formula, system, functional, remark, result
a bilayer of HfSSe (Se-Hf-S from the bottom) on ZrS2 sliding from AbC AcB to AbC BaC stacking, "sites lettered from the bottom, anions in capitals, strained to a common lattice", optB86b-vdW, not checked against measurements, a 3.662 angstrom; change in the potential step ΔV = V(vacuum above) − V(vacuum below) -131.4 mV; out-of-plane 2D switchable polarisation (magnitude of ΔPz/2) 0.582 pC/m
bilayer of GaSe-type Ga2SSe (Se-Ga-Ga-S from the bottom) on HfS2 sliding from AbC AbbA to AbC BccB stacking, "stacking sequence read from the bottom up, capital letters denote anions, lattice-matched by strain", optB86b-vdW, not checked against measurements, a 3.648 angstrom; change in the potential step ΔV = V(vacuum above) − V(vacuum below) -21.0 mV; out-of-plane 2D switchable polarisation (magnitude of ΔPz/2) 0.093 pC/m
bilayer of GaSe-type GaInTe2 (Te-Ga-In-Te from the bottom) sliding from AbbA BccB to AbbA CaaC stacking, "stacking order: bottom → top, anions: uppercase", DFT-LDA, not checked against measurements, in-plane lattice constant held at the single-layer value 4.118 angstrom; change in the potential step ΔV = V(vacuum above) − V(vacuum below) 114.4 mV; out-of-plane 2D switchable polarisation (magnitude of ΔPz/2) 0.507 pC/m; sliding barrier (out of AbbA BccB stacking) 29.11 meV per unit cell; sliding barrier per area (out of AbbA BccB stacking) 1.982 meV/Å²; sliding barrier (out of AbbA CaaC stacking) 21.67 meV per unit cell
4-layer GaS slab stacked AbbA BccB AbbA BaaB from bottom to top, "stacking order: bottom → top, anions: uppercase", r2SCAN+rVV10, -, in-plane lattice constant held at the single-layer value 3.576 angstrom
single-layer In2O3 with an α-In2Se3-type structure, "relaxed from a polar start, tetrahedral metal below and octahedral metal above", r2SCAN+rVV10, the polar form has no barrier to reversal; another form is lower than the polar one, a 3.377 angstrom
bilayer of boron phosphide on MoSSe (S-Mo-Se from the bottom) sliding from AbA Ba to AbA Cb stacking, "stacking sequence read from the bottom up, capital letters denote anions, lattice-matched by strain", DFT-LDA, not checked against measurements, a 3.181 angstrom; change in the potential step ΔV = V(vacuum above) − V(vacuum below) 79.5 mV; out-of-plane 2D switchable polarisation (magnitude of ΔPz/2) 0.352 pC/m; sliding barrier (out of AbA Cb stacking) 27.40 meV per unit cell; sliding barrier per area (out of AbA Cb stacking) 3.125 meV/Å²; sliding barrier (out of AbA Ba stacking) 0.63 meV per unit cell
"ZrSSe/SnS2 heterobilayer (ZrSSe on top, ordered Se-Zr-S from the bottom) under interlayer sliding from AbC AbC to AbC BcA stacking", "stacking sequence read from the bottom up, capital letters denote anions, lattice-matched by strain", rev-vdW-DF2, not checked against measurements, a 3.694 angstrom; change in the potential step ΔV = V(vacuum above) − V(vacuum below) 41.4 mV; out-of-plane 2D switchable polarisation (magnitude of ΔPz/2) 0.183 pC/m